Calculated properties

| Compound | Space group | Functional | Lowest optical phonon frequency at Γ (imaginary shown as negative) [cm-1] |
|---|---|---|---|
| Cs$_{5}$KBi$_{2}$ | P$\bar{6}$m2 | SevenNet-0 (machine-learned potential) | 20.64 |